Calculated properties

Q: What does MACE-MPA-0 (machine-learned potential) give for rhombohedral ordered AlP0.875As0.125 (R3, #146)?
A: The compression modulus is 81 GPa.

Q: What does SevenNet-0 (machine-learned potential) give for tetragonal Mo2Co3Ni3 (P4mm, #99)?
A: The compression modulus is 249 GPa.